Formula & Space group & Method & Remark & Energy of mixing from BP and GaP in the P63mc structure [meV/atom] \\
\hline
GaBP$_{2}$ & Cm & WC & doubtful: it includes the strain energy of another functional's geometry & 208.5 \\